{"compound": "a-InGaZnO4 obtained at a quenching rate of 3 K ps⁻¹", "system": "Zn atom (bonded to 4 O; 1.87 Å from the defect) at an O vacancy (charge 0; the missing O was bonded to 1 Ga and 2 Zn; nearest metals Ga at 1.4 Å, Zn at 1.8 Å, Zn at 1.9 Å, Ga at 2.9 Å and Ga at 3.0 Å)", "method": "HSE06 on r2SCAN geometries", "remark": "such values missed their lab check; a learned potential made the glass", "C_Q (e²qQ/h) of ⁶⁷Zn [MHz]": -12.5}
{"compound": "a-InZnO (In:Zn = 1:5)", "system": "Zn atom (bonded to 5 O; 3.91 Å from the defect) at an O vacancy (charge 0; the missing O was bonded to 4 Zn; nearest metals Zn at 1.5 Å, Zn at 1.8 Å, Zn at 2.0 Å, Zn at 2.4 Å and Zn at 3.2 Å)", "method": "LAK on r2SCAN geometries", "remark": "such values missed their lab check; a learned potential made the glass", "C_Q (e²qQ/h) of ⁶⁷Zn [MHz]": 15.3}
{"compound": "a-InZnO (In:Zn = 1:3)", "system": "Zn atom (bonded to 4 O; 3.95 Å from the defect) at interstitial H (charge +1; as a hydroxyl; nearest metals Zn at 2.4 Å, Zn at 2.5 Å, Zn at 2.6 Å, In at 2.7 Å and Zn at 2.8 Å)", "method": "HSE06 on r2SCAN geometries", "remark": "such values missed their lab check; a learned potential made the glass; includes a lasting rearrangement of the glass", "C_Q (e²qQ/h) of ⁶⁷Zn [MHz]": -13.5}
{"compound": "amorphous 1:1:4 indium-gallium-zinc oxide", "system": "Zn atom (bonded to 4 O; 3.64 Å from the defect) at an O vacancy holding one H (charge -1; as H on metal; the missing O was bonded to 1 Ga and 2 Zn; nearest metals Ga at 1.9 Å, Zn at 2.0 Å, Zn at 2.5 Å, Zn at 3.5 Å and Zn at 3.6 Å)", "method": "DFT (r2SCAN)", "remark": "such values missed their lab check; a learned potential made the glass; metals trap two of the electrons, and in HSE06 such forms are almost never as stable as charge +1; includes a lasting rearrangement of the glass", "C_Q (e²qQ/h) of ⁶⁷Zn [MHz]": -9.7, "electric field gradient asymmetry parameter": 0.38}
{"compound": "amorphous In-Ga-Zn oxide (In:Ga:Zn = 2:1:1)", "system": "Zn atom (bonded to 3 O; to 5 O without the defect; 2.40 Å from the defect) at an O vacancy holding one H (charge -1; as H on metal; the missing O was bonded to 2 Ga and 1 Zn; nearest metals Ga at 1.7 Å, Ga at 1.9 Å, Zn at 2.4 Å, Ga at 2.6 Å and Ga at 3.7 Å)", "method": "HSE06 on r2SCAN geometries", "remark": "such values missed their lab check; a learned potential made the glass; the structure isn't a minimum in HSE06; metals trap two of the electrons, and in HSE06 such forms are almost never as stable as charge +1", "C_Q (e²qQ/h) of ⁶⁷Zn [MHz]": -25.8}
{"compound": "amorphous 3:1:2 indium-gallium-zinc oxide", "system": "Zn atom (bonded to 4 O; 2.90 Å from the defect) at interstitial H (charge -1; as H on metal; nearest metals Zn at 1.7 Å, In at 2.0 Å, Ga at 2.9 Å, Zn at 2.9 Å and Zn at 3.2 Å)", "method": "LAK on r2SCAN geometries", "remark": "such values missed their lab check; a learned potential made the glass; usually not the lowest form at this charge", "C_Q (e²qQ/h) of ⁶⁷Zn [MHz]": -20.0}